[rev-vdW-DF2] decomposition of adsorbed CH3C(CH)CH2 to adsorbed CH3CCH2 and adsorbed CH on N/Ti-terminated TiN(100) (remark: this method missed its lab check): activation barrier from the adsorbed reactant = 1.63 eV
[rev-vdW-DF2] adsorbed SiFI3 on Si-terminated tetragonal WSi2(112): F-Si bond length within the adsorbate = 1.60 Å, longest Si-I bond length within the adsorbate = 2.48 Å
[LAK] Li2AuIn [F-43m, #216], r2SCAN-relaxed structure: ballistic conductance per area (across the (001) plane) = 0.776 ×10¹⁵ S/m², ballistic conductance per area (across the (110) plane) = 0.755 ×10¹⁵ S/m², ballistic conductance per area (across the (111) plane) = 0.771 ×10¹⁵ S/m²
[r²SCAN+rVV10//rev-vdW-DF2] Al(N(CH3)2)2Br(ad) → Al(N(CH3)2)2(ad) + Br(ad) on Al3Ti(110) (Al-terminated) (remark: this method puts whole depositions too far uphill): reaction energy (each species adsorbed separately) = 0.29 eV
[LC-ωPBE-D3(BJ)/SMD//B3LYP-D4] the aqueous cleavage of the Si-N bond of Si(NHSiH3)2(NH2)-NH2 (a cluster model of silicon nitride) by water (helped by H3PO4), 3 further explicit waters, etchant at 1 mol/L, associative path (remark: this method missed its lab check): Gibbs energy of the third intermediate relative to the separated reactants (adduct, 25 °C) = -29.9 kJ/mol, Gibbs energy of the fourth transition state relative to the separated reactants (H transfer, 25 °C) = -35.3 kJ/mol, Gibbs energy of the fourth intermediate relative to the separated reactants (adduct, 25 °C) = -42.9 kJ/mol, Gibbs energy of the fifth transition state relative to the separated reactants (Si-O breaks, 25 °C) = -11.1 kJ/mol, Gibbs energy of the fifth intermediate relative to the separated reactants (adduct, 25 °C) = -55.9 kJ/mol, Gibbs energy of the sixth transition state relative to the separated reactants (Si-N breaks, 25 °C) = -19.8 kJ/mol
[scalar-relativistic CCSD(T)] neutral Sn atom interacting with a neutral Te atom in vacuum, state: lowest found, energy reference: free atoms (remark: not checked against measurements): interaction energy (0.9 Å apart) = 479.4 eV, interaction energy (1 Å apart) = 303.2 eV, interaction energy (1.1 Å apart) = 192.8 eV, interaction energy (1.2 Å apart) = 124.2 eV, interaction energy (1.3 Å apart) = 81.03 eV, interaction energy (1.4 Å apart) = 53.23 eV
[r²SCAN+rVV10] Cl/Si(100)-(2×1) with Cl-Si-Si-Cl dimers, etch step (*Si)2(*SiCl)Si• + FNO(g) → (*Si)2(*SiCl)SiF + NO(g) (the dangling bond taking F from FNO), supercell cross-section 1.18 nm²: zero-point correction to the reaction energy (from the separated reactants to the separated products) = 0.00 eV
[PBEsol on HSE06 geometries] monoclinic HfO2 [P21/c], P on Hf's site, charge 0, spin 1/2, about C1 symmetry, nucleus: O with 1 P at 1.59 Å and 2 Hf at 2.19 to 2.22 Å, 1.59 Å from the atom with the most spin (remark: this charge is never the stable one): isotropic ¹⁷O hyperfine coupling a = -19.3 MHz, axial ¹⁷O hyperfine coupling b (A∥ = a + 2b) = -13.0 MHz, quadrupole coupling eQVzz/h of ¹⁷O = -4.79 MHz, net spin on the atom (in its Voronoi cell) = 0.073 electrons